Calculated properties

crystal, symmetry, method, result
Al5GaAg, P4/mmm, r²SCAN, Im ε_inter at ħω = 0.5 eV 132; Im ε_inter at ħω = 0.75 eV 80; Im ε_inter at ħω = 1 eV 43; Im ε_inter at ħω = 1.25 eV 33; Im ε_inter at ħω = 1.5 eV 26; Im ε_inter at ħω = 2 eV 31
Ca3AgGa2, Cmmm, r²SCAN, 400–700 nm absorption cross section per volume of a sphere in water in the small-particle limit 32 μm²/μm³; 700–1350 nm absorption cross section per volume of a sphere in water in the small-particle limit 5.2 μm²/μm³
Bi3Y, Pmm2, r2SCAN+rVV10, minimum Bi–Bi interatomic distance 3.04 Å; shortest Y–Bi distance 3.19 Å
Fe4O3F5, Cmcm, r2SCAN+U, elastic stiffness C11 233 GPa; elastic stiffness C12 39.3 GPa; elastic stiffness C13 108 GPa; elastic stiffness C22 357 GPa; elastic stiffness C23 103 GPa; elastic stiffness C33 247 GPa